Calculated properties

## STa2, substitutional chlorine on the sulfur site in a sheet, site fraction 1/8
HSE results
ΔE_sub: 0.8 eV

## wurtzite MgTe, substitutional molybdenum on the magnesium site, site fraction 1/24
GGA-PBEsol results
ΔE_sub: 4.8 eV

## h-BN (P63/mmc), substitutional iron on the boron site, site fraction 1/24
r2SCAN+rVV10 results
total magnetization of the cell: 5 μ_B
maximum site-projected spin moment: 3.521 μ_B

## Al2BaGe2 (100) (I4/mmm), film 8.5 angstroms in thickness
r²SCAN results
E_surf: 0.9 J/m^2

## BCl12Sc7 (R-3), substitutional hafnium on the scandium site (next to 6 Cl), site fraction 1/14
GGA-PBEsol results
DOS within ~0.4 eV of E_F: 0.377 states/eV per atom

## AsGa3In2Sb4 (Imm2), neutral missing indium atom (next to 2 As and 2 Sb), pure-element reservoirs, 30-atom supercell
rev-vdW-DF2 results
remark: doubtful: it includes the strain energy of another functional's geometry
ΔE_f: 1.7 eV

## Pb7Pd7Sn (Pm)
PET-MAD-S 1.6 (machine-learned potential) results
transverse elastic wave velocity in the polycrystal: 1.390 km s⁻¹
Debye temperature derived from elastic moduli: 166.5 K

## NiAu5Cu6 (Cmmm)
MACE-MPA-0 (machine-learned potential) results
atomic volume: 15 Å3/atom